Calculated properties

B2GP-PLYP-D3(BJ)//ωB97X-D3(BJ) gives I atom elimination from POI$_2$ upon gas-phase electron capture to leave the POI⁻ anion (remark: not checked against measurements) a thermochemical threshold energy at 0 K of -1.11 eV.
ωB97M-V//ωB97X-D3(BJ) predicts that the gas-phase dissociative electron attachment e⁻ + AlCl2(NEtMe) → AlCl(NEtMe)⁻ + Cl (remark: not checked against measurements) has a thermochemical threshold energy at 0 K of 3.34 eV.
PBE0-D3(BJ)//ωB97X-D3(BJ) gives the gas-phase electron-impact dissociative ionization e + RuCl(NH2) → Ru(NH2)⁺ + Cl + 2e (remark: not checked against measurements) a thermochemical threshold energy at 0 K of 11.38 eV.
ωB97M-V//ωB97X-D3(BJ) predicts that the gas-phase ion-pair formation e⁻ + SnF(OH)3 → Sn(OH)3⁺ + F⁻ + e⁻ (remark: not checked against measurements) has a thermochemical threshold energy at 0 K of 9.53 eV.
ωB97M-V//ωB97X-D3(BJ) predicts that the gas-phase dissociative electron attachment e⁻ + SiH3(nPr) → SiH2(nPr)⁻ + H (remark: not checked against measurements) has a thermochemical threshold energy at 0 K of 2.66 eV.
ωB97M-V//ωB97X-D3(BJ) predicts that electron-impact dissociative attachment of InO$_2$ gas forming InO and O⁻ (remark: not checked against measurements) has a thermochemical threshold energy at 0 K of 0.77 eV.
CCSD(T)//ωB97X-D3(BJ) predicts that the gas-phase electron-impact dissociative ionization SiOF$_2$ + e⁻ → O⁺ + SiF$_2$ + 2e⁻ (remark: not checked against measurements) has a thermochemical threshold energy at 0 K of 18.73 eV.
B2GP-PLYP-D3(BJ)//ωB97X-D3(BJ) predicts that the gas-phase dissociative ionization e⁻ + TaCl3(OMe) → TaCl3⁺ + OCH3 + 2 e⁻ (remark: not checked against measurements) has a thermochemical threshold energy at 0 K of 12.13 eV.
ωB97M-V//ωB97X-D3(BJ) predicts that the gas-phase dissociative electron attachment e⁻ + MoCl3(NCMe) → MoCl2(NCMe)⁻ + Cl (NCMe: acetonitrile) (remark: not checked against measurements; a ground state's spin is unsure) has a thermochemical threshold energy at 0 K of 1.32 eV.
CCSD(T)//ωB97X-D3(BJ) predicts that the gas-phase ion-pair formation e⁻ + NMe2Pr → (CH3)2NCHCH2CH3⁺ + H⁻ + e⁻ (parent molecule: N,N-dimethylpropylamine) (remark: not checked against measurements) has a thermochemical threshold energy at 0 K of 8.21 eV.
PBE0-D3(BJ)//ωB97X-D3(BJ) predicts that electron-impact dissociative attachment of MoCl$_2$Br$_2$ gas forming MoCl$_2$Br and Br⁻ (remark: not checked against measurements) has a thermochemical threshold energy at 0 K of -0.40 eV.
r²SCAN-D4//ωB97X-D3(BJ) gives the gas-phase dissociative ionization e⁻ + iPrNH2 → CH3CH(CH2)NH2⁺ (rearranged) + H + 2 e⁻ (parent molecule: isopropylamine) a thermochemical threshold energy at 0 K of 8.93 eV.
CCSD(T)//ωB97X-D3(BJ) predicts that the gas-phase dissociative ionization e⁻ + Ga(OEt)2 → Ga(OEt)⁺ + OEt + 2 e⁻ (remark: not checked against measurements; a structure keeps a stray imaginary mode) has a thermochemical threshold energy at 0 K of 10.61 eV.
CCSD(T)//ωB97X-D3(BJ) gives the gas-phase dissociative ionization e⁻ + Te(SiMe3)2 → Te(SiMe3) + SiMe3⁺ + 2 e⁻ (remark: not checked against measurements) a thermochemical threshold energy at 0 K of 9.21 eV.
B2GP-PLYP-D3(BJ)//ωB97X-D3(BJ) predicts that the gas-phase dissociative electron attachment e⁻ + TiCl3(OSiMe3) → TiCl3 + OSiMe3⁻ (remark: not checked against measurements) has a thermochemical threshold energy at 0 K of 2.15 eV.
PBE0-D3(BJ)//ωB97X-D3(BJ) gives the dissociative (e,2e) ionization of gas-phase Rh(CO)(PF$_3$) to CO⁺ and neutral Rh(PF$_3$) (remark: not checked against measurements) a thermochemical threshold energy at 0 K of 15.62 eV.
PBE0-D3(BJ)//ωB97X-D3(BJ) predicts that dissociative electron capture by gaseous FeCl(CO)$_2$ to form the FeCl(CO)⁻ anion and neutral CO (remark: not checked against measurements; a ground state's spin is unsure) has a thermochemical threshold energy at 0 K of -0.51 eV.
CCSD(T)//ωB97X-D3(BJ) gives the gas-phase ion-pair formation e⁻ + OEt → C2H5⁺ + O⁻ + e⁻ (parent molecule: ethoxyl radical) (remark: not checked against measurements; a structure keeps a stray imaginary mode) a thermochemical threshold energy at 0 K of 10.58 eV.
PBE0-D3(BJ)//ωB97X-D3(BJ) gives the gas-phase dissociative electron attachment e⁻ + HfMe(NMe2) → HfMe⁻ + NMe2 (remark: not checked against measurements; the spin-orbit correction may lower a closed shell slightly too much) a thermochemical threshold energy at 0 K of 3.68 eV.
PBE0-D3(BJ)//ωB97X-D3(BJ) gives Cl atom elimination from WF$_3$Cl$_3$ upon gas-phase electron capture to leave the WF$_3$Cl$_2$⁻ anion (remark: not checked against measurements) a thermochemical threshold energy at 0 K of -0.19 eV.
B2GP-PLYP-D3(BJ)//ωB97X-D3(BJ) predicts that the gas-phase dissociative electron attachment e⁻ + In(tBu)3 → In(tBu)2⁻ + tBu (remark: not checked against measurements) has a thermochemical threshold energy at 0 K of 0.68 eV.
r²SCAN-D4//ωB97X-D3(BJ) gives the gas-phase dissociative ionization e⁻ + BMe2F → BMeF + CH3⁺ + 2 e⁻ (remark: not checked against measurements) a thermochemical threshold energy at 0 K of 14.34 eV.
B2GP-PLYP-D3(BJ)//ωB97X-D3(BJ) predicts that the gas-phase electron-impact dissociative ionization AlHCl$_2$ + e⁻ → Cl⁺ + AlHCl + 2e⁻ (remark: not checked against measurements) has a thermochemical threshold energy at 0 K of 17.88 eV.
r²SCAN-D4//ωB97X-D3(BJ) gives the gas-phase dissociative ionization e⁻ + Rh(Me-amd)(C2H4) → Rh(C2H4) + Me-amd⁺ (rearranged) + 2 e⁻ (Me-amd: N,N'-dimethylacetamidinato) (remark: not checked against measurements) a thermochemical threshold energy at 0 K of 11.42 eV.